First-principles data

At the r2SCAN+rVV10 level, tetrakis(ethylmethylamido)hafnium adsorbed on a full inhibitor layer of butanal (bound by butanal → C4H7O* + ½ H2; 4.0 per nm²) on bare (110) face of tungsten (simulation cell cross-section 1.48 nm²) shows a nearest molecule-to-inhibitor H-H distance of 2.06 Å, a Hf height of the precursor above the pristine layer's top heavy atom of 2.9 Å and a net Bader charge of the adsorbed molecule of 0.02 e.

According to r2SCAN+rVV10, dichlorobis(cyclopentadienyl)hafnium adsorbed on a full inhibitor layer of butanethiol (bound by BuSH → C4H9S* + ½ H2; 5.7 per nm²) on bare (0001) face of ruthenium (simulation cell cross-section 1.57 nm²) has a nearest molecule-to-inhibitor H-H distance of 2.25 Å, a Hf height of the precursor above the pristine layer's top heavy atom of 3.3 Å and a net Bader charge of the adsorbed molecule of -0.01 e.

At the r2SCAN+rVV10 level, bis(cyclopentadienyl)ruthenium adsorbed on a full inhibitor layer of acetylacetone (enol) (bound by Hacac → C5H7O2* + ½ H2; 3.4 per nm²) on pristine TiN(100) (simulation cell cross-section 1.78 nm²) shows a nearest molecule-to-inhibitor H-H distance of 2.20 Å, a Ru height of the precursor above the pristine layer's top heavy atom of 3.4 Å and a net Bader charge of the adsorbed molecule of 0.00 e.

According to r2SCAN+rVV10, bis(ethylcyclopentadienyl)ruthenium adsorbed on a full inhibitor layer of aniline (bound by aniline + OH* → C6H6N* + H2O; 3.6 per nm²) on wurtzite CoO(0001) with 5.7 bridging OH per nm² (a model of native cobalt oxide) (simulation cell cross-section 1.40 nm²) has a nearest molecule-to-inhibitor H-H distance of 2.22 Å, a Ru height of the precursor above the pristine layer's top heavy atom of 1.6 Å and a net Bader charge of the adsorbed molecule of -0.01 e.